Computed values

| Compound | Space group | Case | Method | Remark | Result |
|---|---|---|---|---|---|
| Si | Fd-3m | migration of the Ni interstitial, diamond-cubic, q = 0 | DFT (r2SCAN) | - | migration barrier (in all three dimensions) 0.12 eV |
| OSn | P4/nmm | vacancy-assisted diffusion of substitutional N on O sites, tetragonal, q = -1 | hybrid DFT (HSE06) | In r2SCAN, at the highest saddle, a mostly filled level lies 0.15 eV above the host's conduction edge, so with that method's gap the defect may not hold this charge there | migration barrier (within the (0 0 1) plane) 1.82 eV; top of the highest hop in which the guest moves 1.82 eV |
| GaN | - | vacancy-assisted diffusion of substitutional Ti on Ga sites, wurtzite, q = -2 | DFT (r2SCAN) | this method missed its lab check | migration barrier (within the (0 0 1) plane) 2.31 eV |
| GeO2 | - | migration of the vanadium interstitial, α-quartz, q = +2, unpaired electrons: 3 | DFT (r2SCAN) | this method missed its lab check | migration barrier (along [0 0 1]) 0.32 eV |